DFT results

| formula | case | theory | remark | combined formation (lowest) and long-range migration energy, E_f + E_b, in the +1 charge state [eV] |
|---|---|---|---|---|
| H at an interstitial site in a-Ga2O3 | 180-atom sample no. 2, Fermi level at the conduction band minimum, against ½H2 | DD-PBE0 | a learned potential made the glass; the activation energy is too high, to judge by measurements | 1.73 |